{"compound": "amorphous multicomponent oxide with In, Ga and Zn cations in a mole ratio of 1:1:4", "system": "O atom (bonded to 1 Ga and 2 Zn at 1.84 to 2.00 Å), pristine structure from quench run 6", "method": "r2SCAN with semicore states", "remark": "such values missed their lab check; a learned potential made the glass", "quadrupole coupling C_Q of ¹⁷O [MHz]": 4.97}
{"compound": "Mg_i in amorphous La₂Si₂O₇", "system": "charge q = +2, average of all cells", "method": "PBEsol on r2SCAN geometries", "remark": "not checked against measurements; a learned potential made the glass; a lower path may be missing; the glass settles at the lowest site, which raises the barrier", "barrier to migrate 10 Å from its lowest site [eV]": 2.74}
{"compound": "aqueous cleavage of the Si-Si bond of Si(OH)F-Si on an edge of a ten-atom silicon cage capped with H, as on a (100) face (a cluster model of silicon), by HF₂⁻ with NH₄⁺", "system": "microsolvated by 3 additional H2O, c(preassociated etchant) = 1 mol/L, associative path", "method": "ωB97M-V/SMD//B3LYP-D4", "remark": "this method missed its lab check; in ωB97M-V/SMD it lies below a neighboring minimum, so is no barrier from that side", "Gibbs energy of the third transition state relative to the separated reactants (2 H transfers, 25 °C) [kJ/mol]": 30.5}
{"compound": "normal Si–N bond at the polar-face nitrided SiO₂/4H-SiC interfaces", "system": "0.3 Å into the amorphous SiO2 from interface 1, the Si face, (0001), of 4H-SiC against nitrided SiO2, total charge 0, reaction: among the atoms of Si-N + HCl, a step that breaks Si-C and Cl-H and forms Si-Cl, Si-C and N-H", "method": "hybrid DFT (HSE06)", "remark": "one path at one site in one model; the reactants have a lower arrangement; not checked against measurements", "reaction energy (final less initial state) [eV]": -1.47}